crystal  symmetry  system  functional  result
InAuO  Cmme, no. 67  6 GPa  DFT-r2SCAN  electronic density of states near the Fermi level (within about 0.2 eV) 0.106 states/eV per atom
W2MoReS8  P-6m2  -  DFT (LDA)  electronic density of states near the Fermi level (within about 0.4 eV) 0.248 states/eV per atom; highest spin magnetic moment among all atomic sites 0.000 μB
L10 NiPt  P4/mmm  no spin  RPBE  electronic density of states near the Fermi level (within about 0.4 eV) 1.901 states/eV per atom; energy with respect to the ferromagnetically initialized state 63.40 meV per Ni atom
Cr2WMoN4  Pmm2, no. 25  biaxially strained by +1.5% in the (001) plane, cell otherwise fixed  DFT-PBE  magnetization M 0.36 μ_B/atom